DFT results

When the reaction O-H* + RuCp2 → O-Ru(C5H5)* + CpH (RuCp2 = bis(cyclopentadienyl)ruthenium) on α-cristobalite SiO2(101) with 4.9 single silanols per nm² (1.63 nm² cell) is calculated with r2SCAN+rVV10, the net Bader charge of the reacting O atom at the TS is -1.57 e, the net Bader charge of the reacting H atom at the TS is 0.17 e and the net Bader charge of the reacting Ru atom at the TS is 0.79 e.